First-principles data

According to GGA-PBEsol, a (11-20)-oriented film of NiSe (about 10 Å thick) has a workfunction of 5.00 eV.

According to r2SCAN meta-GGA, the (110) surface plane of VTaC2 [P4/mmm, #123] (8.7 Å film) has a workfunction of 3.77 eV.

At the GGA-PBEsol level, the (001) surface plane of Al2Cu [P2/m, #10] (13.2 Å film) shows a workfunction of 4.21 eV.

According to GGA-PBEsol, the (10-11) surface of trigonal Te [P3121] (9.5 Å film) has a workfunction of 4.37 eV. Experimentally, Te (hexagonal, P3121) has a work function of 4.95 eV.

According to GGA-PBEsol, a (100)-oriented film of Pd2Ni3 (about 7 Å thick ({211} on the underlying cubic axes)) has a workfunction of 5.02 eV.

At the GGA-PBEsol level, a (0001) film of Sb (about 7 Å thick, with As for the outermost Sb) shows a workfunction of 5.10 eV.

At the GGA-PBEsol level, the (110) surface plane of WNi [P4/mmm, #123] (9.4 Å film) shows a workfunction of 4.48 eV.

At the r2SCAN meta-GGA level, the (10-10) surface of Fe2P-type Pt2Ge [P-62m] (17.7 Å film) shows a workfunction of 5.10 eV.

At the r2SCAN meta-GGA level, the (010) surface of InSn [Cmme] (9.3 Å film) shows a workfunction of 4.10 eV.

At the GGA-PBEsol level, the (10-10) surface plane of ZrVC2 [R-3m, #166] (4.5 Å film) shows a workfunction of 3.82 eV.

According to optB86b-vdW, the (11-20) surface plane of CoNiAs2 [P-3m1, #164] (5.4 Å film) has a workfunction of 5.05 eV.

According to DFT-LDA, the (11-20) surface plane of GeSiCSn [P3m1, #156] (5.6 Å film) has a workfunction of 5.05 eV.